* Si0.5Ge0.5(100)-(2×1), with one Cl on each dimer atom, etch step (*Ge)SiCl3 + HCl(g) → *GeH + SiCl4(g) (HCl breaking the last Si-Ge back bond; once the site has reacted with 2 HCl), at the Si that starts bonded to Cl at 2.03, Cl at 2.03, Cl at 2.04 and Ge at 2.43 Å, whose 2.43 Å bond breaks, 1.22 nm² cell: r2SCAN+rVV10 (remark: includes the strain of a crowded layer; its k-points omit Γ, so the gap may be too wide; may include the relief of strain in an etched pit; one random arrangement of the alloy; other bonds change too) E_HOMO − E_vac of the slab (after the step, any gaseous product desorbed) -6.30 eV, bottom of the slab's unoccupied states relative to vacuum at the end of the step, with any evolved gas removed -4.69 eV
* a-InGaZnO4 cooled at a rate of 270 × 10¹² K/s, In atom (bonded to 5 O; 3.24 Å from the defect) at an O vacancy holding one H (charge +1; as H on metal; the missing O was bonded to 1 In and 2 Ga; nearest metals Ga at 1.8 Å, Ga at 2.0 Å, In at 2.5 Å, In at 3.2 Å and Zn at 3.2 Å): r²SCAN (remark: not checked against measurements; a learned potential made the glass; includes a lasting rearrangement of the glass; without the cell's charged background, about 0.2 eV higher per unit of positive charge; with the core hole its sign may differ) initial-state ΔBE(In 1s) vs. the In mean in the defect-free film 0.32 eV, initial-state ΔBE(In 1s) vs. the same atom without the defect 0.16 eV
* Si–N bond-breaking reaction between NH2O⁻ and a cluster mimicking silicon nitride (Si(NH2)2F-NHSiH3) under aqueous conditions, 1 M etchant, 3 more waters treated explicitly, associative channel: LC-ωPBE-D3(BJ)/SMD//B3LYP-D4 (remark: this method missed its lab check; in ωB97M-V/SMD it lies below a neighboring minimum, so is no barrier from that side; the vibrations don't confirm a saddle) Gibbs free energy of the fifth transition state (Si–N bond cleavage) relative to the separated reactants at 25 °C 34.5 kJ mol⁻¹
* m-zirconium oxide, Cl substituting for O (Cl_O), q = +1, 3-fold coordinated O site, host O–Zr bond lengths 2.05–2.16 Å: r²SCAN (remark: such values missed their lab check) oxygen 1s initial-state chemical shift in binding energy, referenced to the perfect lattice, for the atom with the 2nd highest value among 3 distinct kinds lying 3.0 Å from the centre of the defect 0.21 eV, oxygen 1s initial-state core-level shift (CLS) in binding energy with respect to the pristine crystal, for the one atom with the highest value among 3 inequivalent types 3.0 Å from the center of the defect 0.32 eV, O 1s initial-state CLS (binding-energy scale, perfect-crystal reference) of one atom at a distance of 3.3 Å from the defect centre 0.17 eV, O 1s initial-state CLS (binding-energy scale, perfect-crystal reference) of one atom at a distance of 3.9 Å from the defect centre 0.32 eV, O 1s initial-state CLS (binding-energy scale, perfect-crystal reference) of one atom at a distance of 4.0 Å from the defect centre 0.31 eV, O 1s initial-state CLS (binding-energy scale, perfect-crystal reference) of one atom at a distance of 4.3 Å from the defect centre 0.39 eV
* clean Cu(111), one impact of a neutral 50 eV Ar atom, incident along the normal, on a line that passes 0.71 Å from Cu at the top and 1.90 Å from Cu at the top, slab at 0 K, at the moment of the greatest force on the projectile: r2SCAN molecular dynamics (remark: one trajectory, not a mean) force on the incident particle 94.6 eV/Å, distance from the impinging particle to its closest copper neighbor 1.31 angstrom, depth of the impinging particle referenced to the topmost atom of the host (positive downwards) -0.97 angstrom, E_kin,proj 21.50 eV
* thermal TiAl ALD on the Al-terminated (110) face of γ-TiAl with TiBr4 as the first reactant, Al(CH3)3 as the second and H2 as the third, doses: 10 Pa for 2 s then 100 Pa for 10 s then 100 Pa for 10 s, with 5 s purges: a mean-field microkinetic model on optB88-vdW//rev-vdW-DF2 (worse than guessing on published processes) (remark: this model missed its lab check; saturation is unsure, as dense layers rebuild the surface; no growth of TiAl, with solid TiC favoured; that may be false, as this functional puts deposition too far uphill; the outcome rests on a by-product's vapour pressure, which is very unsure) net Al atom uptake per ALD cycle at 200 °C 0.00 atoms/nm², net Ti atom uptake per ALD cycle at 200 °C 0.00 atoms/nm²
* aqueous [La(C5H7O2)(H2O)7]²⁺, tricapped trigonal prismatic, singlet, ligand bound by 2 carbonyl O; ligand, in any protonation state: acetylacetonate: B3LYP-D4/C-PCM with 12 explicit outer waters mean bond length from La to the ligand's carbonyl O 2.548 Å, average La–Ow bond distance 2.693 angstrom, count of donated hydrogen bonds to outer-sphere water 11, H-bond count with outer waters (solute as acceptor) 7
* rutile TiO2 with 2 Al for Ti and 1 O vacancy in 16 formula units, lowest arrangement found, (101) film at +1% biaxial strain, space group P1, the ideal rutile cell's axes: PBEsol on r2SCAN+rVV10 geometries (remark: not checked against measurements; the rutile cell can't hold a distortion that may lower it; for one orientation of the dopants) average a-axis dynamical effective charge of oxygen -2.69 e, ⟨Z*bb⟩ of O -2.70 e, site-averaged BEC of O along c -3.42 e
* amorphous SiO2 with 4.1 Si-CH3 per nm², C atom (in C4F5; bonded to 2 F and 2 C) of reacted hexafluorobutadiene (split into C5H3F5 (with CH3 from the slab, with no bond to the surface) and F (on Si)), coverage 0.69 per nm²: HSE06 ΔSCF on r2SCAN+rVV10 geometries (remark: its lab check passed, but had no case like this; one small patch, and a learned potential made the glass; other products may be lower) carbon 1s ionisation energy referred to the adsorbate-free surface's vacuum level after calibration against a single measured line 295.71 eV
* excess oxygen atom in a-WSi2, averaged over structural models, excluding tunneling: RPBE + harmonic transition-state theory on rescaled r2SCAN geometries and vibrations (remark: not checked against measurements; the glass itself settled at a site, which makes this unsure; for H in metallic glasses such barriers are mostly above the measured ones; a learned potential made the glass; may be off by several orders of magnitude) base-10 logarithm of the diffusivity in m²/s at 25 °C -44.6, base-10 logarithm of the diffusivity in m²/s at 100 °C -37.0, base-10 logarithm of the diffusivity in m²/s at 400 °C -23.5
* layer of adsorbed CH3C(NCH3)2 on the Ni/Si-terminated NiSi(111) slab, 1.16 nm² cell, Me-amd: N,N'-dimethylacetamidinate: rev-vdW-DF2 (remark: a forced packing, past saturation) work function at an adsorbate density of 4.3 nm⁻² 1.98 eV, adsorbate Bader charge, averaged over the adlayer, at 4.3 adsorbates/nm² -0.83 e, work function at an adsorbate density of 5.2 nm⁻² 2.64 eV, adsorbate Bader charge, averaged over the adlayer, at 5.2 adsorbates/nm² -0.76 e
* gas-phase reaction [Ag(OEt)]2 → 2 Ag(OEt): a collision-limit estimate on r2SCAN-D4//PBE0-D3(BJ) (remark: not checked against measurements) upper-bound log10 k(p→∞) at 200 °C, with k in s⁻¹ 0.6, upper-bound log10 k(p→∞) at 300 °C, with k in s⁻¹ 3.9, upper-bound log10 k(p→∞) at 400 °C, with k in s⁻¹ 6.2
* stack of two identically oriented GaSe monolayers with a lateral offset midway between those of AbbA BccB and AbbA CaaC, planes listed from the bottom, A/B/C for anions, vertical displacement field given as D/ε0, positive values point upward, atomic coordinates frozen: LDA (remark: not checked against measurements) energy relative to AbbA BccB stacking at -2 V/nm 14.98 meV per unit cell, energy relative to AbbA BccB stacking at -1 V/nm 14.82 meV per unit cell, energy relative to AbbA BccB stacking at -0.4 V/nm 14.71 meV per unit cell, energy relative to AbbA BccB stacking at 0 V/nm 14.63 meV per unit cell, energy relative to AbbA BccB stacking at 0.4 V/nm 14.54 meV per unit cell, energy relative to AbbA BccB stacking at 1 V/nm 14.41 meV per unit cell
* WOCl4_ads → WOCl3_ads + Cl_ads on silicon-terminated tetragonal WSi2(112): harmonic transition-state theory on r2SCAN+rVV10//rev-vdW-DF2 (remark: the same calculation in rev-vdW-DF2 missed its lab check on barriers; the surface itself rearranges; the barrier may be too low, as DFT didn't follow the whole path; the saddle is mainly another motion than the bond's breaking) log10(k_rev/s⁻¹) at 300 °C, per site at unit coverages -1.7
* 1T-hafnium disulphide, Fe substituting for Hf (Fe_Hf): r2SCAN+rVV10 (remark: this charge state isn't settled) shortest Fe–S separation, defect charge +1 2.35 angstrom, off-center displacement of Fe (charge state +1) 0.02 angstrom, shortest Fe–S separation, defect charge 0 2.35 angstrom, off-center displacement of Fe (charge state 0) 0.01 angstrom, shortest Fe–S separation, defect charge -1 2.48 angstrom, off-center displacement of Fe (charge state -1) 0.00 angstrom
* Cu2O(100) with 5.6 bridging OH per nm² (a model of copper's native oxide), reaction HfCpCl3 → Hf(C5H5)Cl2* + Cl* (with one of the surface's OH pulled off it and onto the Hf, so that the unit has no bond to the surface; HfCpCl3 = trichloro(cyclopentadienyl)hafnium), 1.43 nm² cell: rev-vdW-DF2//r2SCAN+rVV10 (remark: not checked against measurements; a product has no bond to the surface, and might desorb) E(adsorbed products) − E(separated reactants) -1.19 eV